Formula & Symmetry & Case & Functional & Remark & Result \\
\hline
Ba$_{3}$SbO$_{6}$ & R-3, #148 & neutral V$_{\mathrm{O}}$, 30 atoms per supercell & r2SCAN meta-GGA & - & mean outward shift of the defect site's first shell of neighbours -0.033 Å; largest shift of a host atom 1.253 Å \\
Cu$_{2}$LaMgSi$_{2}$ & C2/m, #12 & neutral Mg$_{\mathrm{Si}}$, pure-element reservoirs, 24-atom supercell & r2SCAN+rVV10+SOC & doubtful: it includes the strain energy of another functional's geometry & defect formation energy 1.47 eV \\
Cu2CoRhAl7 & C2 & - & MS-PBEl & doubtful: it includes the strain energy of another functional's geometry & energy of mixing from Cu2Co2Al7 and Cu2Rh2Al7 in the C2/m structure 4.762 meV/atom \\
In$_{2}$Pd$_{2}$Sc(0001) surface & P-3m1, #164 & d$_{slab}$ = 16.4 Å & DFT (PBEsol) & - & density of states within about 0.2 eV of the Fermi level 0.406 states/eV per atom \\